Simulation summary

O vacancy near the SiO2 interface on the polar faces of 4H-SiC (model 3), 3.8 Å into the a-SiO2 from interface 1, (0001) Si face of 4H-SiC in contact with SiO2, bonded to 2 Si; TASK (remark: one site in one model; a metastable level in HSE06; includes a wider rearrangement of the stack; the carrier is trapped on other atoms nearby; its rebonding leaves an atom further out short of a bond; the same calculation in HSE06 missed its lab check); E_t − E_v (+1/0), 4H-SiC: 0.49 eV